Calculated properties

## SiF2 adsorbed on hydroxylated m-ZrO2(-111), 4.5 bridging OH nm⁻², undissociated, 0.75 molecules/nm²
r2SCAN+rVV10 results
remark: a bond of the surface opens
shortest Si-Zr bond length between adsorbate and surface: 2.74 Å
shortest F-Zr bond length between adsorbate and surface: 2.42 Å
shortest Si-O bond length between adsorbate and surface: 1.76 Å
maximum change in Si–F bond length upon adsorption: 0.113 Å

## dissociation of adsorbed MoO(N(CH3)2) into adsorbed MoO and adsorbed N(CH3)2 on Mo(321)
harmonic transition-state theory on RPBE//rev-vdW-DF2 results
log10(k_f/s⁻¹) at 200 °C: 6.9
log10(k_f/s⁻¹) at 300 °C: 8.0
log10(k_f/s⁻¹) at 400 °C: 8.7
log10 of the reverse rate coefficient in s⁻¹ per surface site at 300 °C, for unit coverages of the reacting species: 1.5

## amorphous oxide with a metal composition of In:Ga:Zn = 5:1:3, O atom (bonded to 4 In; 2.92 Å from the defect) at interstitial H (charge +1; as a hydroxyl; nearest metals Zn at 2.4 Å, In at 2.6 Å, Ga at 2.6 Å, In at 2.8 Å and In at 3.1 Å)
DFT (r2SCAN) results
remark: not checked against measurements; a learned potential made the glass; without the cell's charged background, about 0.2 eV higher per unit of positive charge; with the core hole its sign may differ
initial-state O 1s binding energy relative to the average for oxygen in the defect-free film: 0.37 eV
initial-state O 1s core-level binding energy shift relative to the same atom in the defect-free structure: 0.12 eV

## the reaction SiClI* → SiCl* + I* on Si-terminated IrSi(011) (axes b < a < c)
harmonic transition-state theory on RPBE//rev-vdW-DF2 results
remark: no saddle, as the path falls straight to the products
log10(k_f/s⁻¹) at 200 °C: 9.6
log10(k_f/s⁻¹) at 300 °C: 10.1
log10(k_f/s⁻¹) at 400 °C: 10.5
log10 of the reverse rate coefficient in s⁻¹ per surface site at 300 °C, for unit coverages of the reacting species: 8.4

## coherently strained Ta on Ru(0001), 3 ML
r2SCAN+rVV10 results
vacuum level relative to the Fermi level: 5.56 eV
d_min between first-ML atoms and substrate Ru: 2.81 Å
average Bader charge of the first-layer atoms: 0.30 e
top-layer spin magnetic moment per atom (Hirshfeld, absolute value): 0.00 Bohr magnetons
d-band centre of the outermost atomic layer, referenced to the Fermi energy: 1.00 eV

## TiSi2 [Fddd], C54 crystal, b axis shortest and c longest, stretched parallel to [011], all but the axial stress relaxed
DFT (r2SCAN) results
remark: past the first instability in r2SCAN
true tensile stress at 12.5% strain: 26.2 GPa
true tensile stress at 15% strain: 27.7 GPa
true tensile stress at 17.5% strain: 28.4 GPa
true tensile stress at 20% strain: 27.5 GPa

## amorphous oxide with a metal composition of In:Ga:Zn = 1:1:4, O atom (bonded to 1 In and 3 Zn; 3.27 Å from the defect) at an O vacancy (charge 0; the missing O was bonded to 4 Zn; nearest metals Zn at 1.5 Å, Zn at 1.8 Å, Zn at 1.9 Å, Zn at 3.2 Å and Zn at 3.3 Å)
DFT (r2SCAN) results
remark: not checked against measurements; a learned potential made the glass; with the core hole its sign may differ
initial-state O 1s binding energy relative to the average for oxygen in the defect-free film: -0.27 eV
initial-state O 1s core-level binding energy shift relative to the same atom in the defect-free structure: -0.15 eV

## polar orthorhombic (Pca21) HfO2 with Y on 12.5% of the cation sites and Nb on 12.5% of the cation sites, stress-free, one quasi-random Hf24Y4Nb4O64 cell, lowest unconstrained path found for polarization reversal in 32 formula units
HSE06 on r2SCAN+rVV10 geometries results
remark: not checked against measurements
polarization switching barrier: 26.5 meV per formula unit